Simulation summary

Bi3AsS3 (space group P2_1/m)
functional: r²SCAN+D4
E_form: -0.27 eV/atom

Mg3AgSe4 (space group I-42m)
functional: r²SCAN+rVV10
remark: the magnetic order is undecided
largest atomic magnetic moment: 0.13 Bohr magnetons
saturation magnetic polarisation Js: 0.04 T
Fermi-level spin polarization magnitude: 14 %

AgCuZnSiTe4 (space group I-4)
functional: r2SCAN
high-frequency dielectric constant ε∞: 10.72

Mo5SrO8 (space group P2_1/c)
functional: the Wannier-Mott model (on r²SCAN's masses and permittivity)
remark: by the Wannier-Mott model
calculated exciton binding energy included in the optical gap: 0.04 eV

C6H5ON2Cl (space group P2_1/c)
functional: HSE06+D3
calculated bandgap: 4.97 eV

KCuCO3F (space group Pmc2_1)
functional: r2SCAN
calculated bandgap: 1.16 eV

Ca2IrPdP2 (space group Pmc21)
functional: r2SCAN
E_form: -1.07 eV/atom

Cu2SrO2 (space group I4_1/amd)
functional: r2SCAN
E_form: -1.52 eV/atom